Calculated properties

With r²SCAN, we obtain for manganese substituting for cobalt at the Σ3 (112)[1-10] symmetric tilt grain boundary in fluorite CoSi₂ (one solute per 1.04 nm² of boundary area) (remark: not checked against measurements) a segregation energy from a substitutional site in bulk CoSi2 (negative if bound) (most stable site) of -0.72 eV.
Calculations on P substituting for Co at the coincidence interface of Si-terminated CoSi2(111) with N-terminated wurtzite AlN(000-1) (solute at an Co site, 1.5 Å from the interface plane, 1.10 nm² of interface per solute atom, matching 9:13 surface unit cells, rotated 13.9°, AlN at 0.7% and 0.7% strain) with r²SCAN (remark: not checked against measurements; an idealized interface, with no sites tried inside the AlN) yield a segregation energy from a substitutional site in bulk CoSi2 (negative if bound) of -0.34 eV.